## HfZrSiGe (100) surface (#31), slab thickness = 7.6 Å
DFT (PBE) results
mean density of states in a window of roughly ±0.2 eV centred on E_F: 0.483 states/eV per atom